Calculated properties

According to PBE+D3(BJ), the V_{Se}^{0} defect (site 1 of 6) in InAlSe2 in Cm, No. 8 (36-atom supercell, referenced to the pure elements) has a formation energy of 3.3 eV.

According to PET-OMAD-S (machine-learned potential), a neutral Ru vacancy in Ru2GaAl in P4/mmm (32-atom cell, from the pure elements) has a formation energy of 0.8 eV.

According to GGA-PBEsol, the V_{Zr}^{0} defect in zircon-type ZrSiO4 (36-atom supercell, referenced to the pure elements) (remark: doubtful) has a formation energy of 18.3 eV.

At the SCAN level, the Li_{i}^{0} defect in Ge2N2O in Cmc21, No. 36 (30-atom supercell, referenced to the pure elements) (remark: doubtful: it includes the strain energy of another functional's geometry) shows a formation energy of -0.6 eV.

At the rSCAN level, the V_{Al}^{0} defect (site 2 of 2) in Al2B3N5 in R3m, No. 160 (40-atom supercell, referenced to the pure elements) (remark: doubtful: it includes the strain energy of another functional's geometry) shows a formation energy of 8.1 eV.

At the PET-MAD-S 1.6 (machine-learned potential) level, the H_{i}^{0} defect in Ti2CN in Pmmn, No. 59 (32-atom supercell, referenced to the pure elements) shows a formation energy of 1.4 eV.

At the MACE-MPA-0 (machine-learned potential) level, the Nb_{Mo}^{0} defect (site 2 of 3) in NbMo3S7Se in P3m1, No. 156 (36-atom supercell, referenced to the pure elements) (remark: doubtful: it includes the strain energy of another functional's geometry) shows a formation energy of -0.4 eV.

At the PET-OMat-S (machine-learned potential) level, a neutral Ge-on-Si antisite in Ge5Si in P21 (24-atom cell, Ge-rich) shows a formation energy of 0.0 eV.

At the PET-OMat-S+D3(BJ) (machine-learned potential) level, a neutral Nb vacancy in Cu3NbSe3S in R3m (32-atom cell, from the pure elements) shows a formation energy of 5.0 eV.

According to GGA-PBE, the Tl_{i}^{0} defect in PtTl2 in I4/mcm, No. 140 (thallium-rich, 24 atoms/cell) (remark: doubtful) has a formation energy of 2.2 eV.

At the DFT-LDA level, the Ta_{i}^{0} defect in TaAl in P4/mmm, No. 123 (tantalum-rich, 32 atoms/cell) (remark: doubtful: it includes the strain energy of another functional's geometry) shows a formation energy of 3.6 eV.

According to GGA-PBE, the V_{Hf}^{0} defect (site 1 of 2) in GeHf3O8 in C2, No. 5 (24-atom supercell, referenced to the pure elements) (remark: doubtful) has a formation energy of 16.0 eV.

According to r2SCAN meta-GGA, the V_{Al}^{0} defect in Mg2AlNbO6 in R3, No. 146 (40-atom supercell, referenced to the pure elements) (remark: doubtful: it includes the strain energy of another functional's geometry) has a formation energy of 12.2 eV.

At the GGA-PBEsol level, the V_{Te}^{0} defect (3-fold site) in a sheet of Sb2SSeTe (20-atom supercell, referenced to the pure elements) shows a formation energy of 1.1 eV.

According to GGA-PBEsol, the V_{In}^{0} defect in InGaN2 in P-4m2, No. 115 (32-atom supercell, referenced to the pure elements) has a formation energy of 6.0 eV.

At the GGA-PBE level, the Ir_{i}^{0} defect in IrPtSi2 in P21/m, No. 11 (32-atom supercell, referenced to the pure elements) shows a formation energy of 2.4 eV.

According to GGA-PBEsol, a neutral Al vacancy (site 1 of 4) in CuAl7 in Pmmm (32-atom cell, Al-rich) has a formation energy of 0.6 eV.

According to GGA-PBEsol, the V_{Sn}^{0} defect in tin dioxide in I4/m, No. 87 (oxygen-rich, 36 atoms/cell) has a formation energy of 6.9 eV.

At the DFT-LDA level, a neutral Ga vacancy in α-Ga2O3 in R-3c (40-atom cell, O-rich) (remark: doubtful: it includes the strain energy of another functional's geometry) shows a formation energy of 5.0 eV.

At the DFT-LDA level, the S_{i}^{0} defect in ZrTiS4 in P21/m, No. 11 (24-atom supercell, referenced to the pure elements) (remark: doubtful: it includes the strain energy of another functional's geometry) shows a formation energy of 1.1 eV.

According to RPBE, a neutral Si-on-N antisite in willemite-II Si3N4 in I-43d (28-atom cell, Si-rich) (remark: doubtful: it includes the strain energy of another functional's geometry) has a formation energy of 6.3 eV.

At the r²SCAN+rVV10 level, the Ta_{Si}^{0} defect (next to 4 Mo, 5 Si and 1 Ta) in TaWMo2Si8 in Pmmm, No. 47 (24-atom supercell, referenced to the pure elements) (remark: doubtful: it includes the strain energy of another functional's geometry) shows a formation energy of 2.3 eV.

At the DFT-LDA level, the N_{i}^{0} defect in β-germanium nitride (germanium-rich, 28 atoms/cell) (remark: doubtful: it includes the strain energy of another functional's geometry) shows a formation energy of 4.9 eV.

At the optB86b-vdW level, a neutral S vacancy (site 3 of 4) in SiGe3S8 in C2 (24-atom cell, from the pure elements) (remark: doubtful: it includes the strain energy of another functional's geometry) shows a formation energy of 1.9 eV.